Calculated properties

Within GGA-PBEsol, ScNi<sub>2</sub>Sb (P6<sub>3</sub>/mmc, no. 194) (remark: without LO-TO splitting) is found to have a highest zone-center phonon of 235 cm⁻¹.